Calculated properties

With r2SCAN+U+rVV10, we obtain for MnSnVO6 (space group P312) a crystal density of 5.80 g/cc and an energy relative to competing phases of 64 meV/atom.
With r2SCAN+rVV10, we obtain for Mn1 Rh3 Sb4 (space group Pmna) a crystal density of 9.12 g/cc, an energy relative to competing phases of 66 meV/atom, an E_coh per atom of 4.46 eV atom⁻¹ and a density of states at the Fermi level of 0.42 per eV per atom.
With r2SCAN+rVV10, we obtain for Au5SbS4 (space group Pbcm) a crystal density of 8.62 g/cc, an energy relative to competing phases of 45 meV/atom and an E_coh per atom of 3.50 eV atom⁻¹.
Calculations on Hf1 Nb2 O5 (space group P-1) with r²SCAN yield a crystal density of 6.56 g/cc, an energy relative to competing phases of 47 meV/atom, an E_coh per atom of 7.18 eV atom⁻¹ and a density of states at the Fermi level of 0.16 per eV per atom.
With r²SCAN, we obtain for Mn1 Re3 Ti2 W10 (space group R-3m) a crystal density of 17.14 g/cc, an energy relative to competing phases of 86 meV/atom, an E_coh per atom of 7.27 eV atom⁻¹ and a density of states at the Fermi level of 0.48 per eV per atom.
Calculations on Pd5TlGe (space group P4/mmm) with r²SCAN yield a crystal density of 11.67 g/cc, an energy relative to competing phases of -8 meV/atom, an E_coh per atom of 4.15 eV atom⁻¹ and a density of states at the Fermi level of 0.34 per eV per atom.
Calculations on BaZr4Si2 (space group P4/mmm) with r²SCAN yield a crystal density of 5.36 g/cc, an energy relative to competing phases of 295 meV/atom, an E_coh per atom of 5.29 eV atom⁻¹ and a density of states at the Fermi level of 0.68 per eV per atom.
With r²SCAN, we obtain for Zr4BN3 (space group Pm-3m) a crystal density of 6.87 g/cc, an energy relative to competing phases of 21 meV/atom, an E_coh per atom of 7.08 eV atom⁻¹ and a density of states at the Fermi level of 0.30 per eV per atom.
With r²SCAN, we obtain for VWSi2 (space group Ibam) a crystal density of 8.96 g/cc, an energy relative to competing phases of 280 meV/atom, an E_coh per atom of 5.64 eV atom⁻¹ and a density of states at the Fermi level of 0.62 per eV per atom.
Calculations on Fe3 Li1 Mn2 O8 (space group P4_32_12) with r2SCAN+U yield a crystal density of 4.72 g/cc and an energy relative to competing phases of 12 meV/atom.
Calculations on B1 Cr8 (space group Pmmm) with r²SCAN yield a crystal density of 6.58 g/cc, an energy relative to competing phases of 33 meV/atom, an E_coh per atom of 3.85 eV atom⁻¹ and a density of states at the Fermi level of 0.19 per eV per atom.
Calculations on Be9 Mo2 Ti1 (space group R-3m) with r²SCAN yield a crystal density of 4.52 g/cc, an energy relative to competing phases of -11 meV/atom, an E_coh per atom of 4.46 eV atom⁻¹ and a density of states at the Fermi level of 0.12 per eV per atom.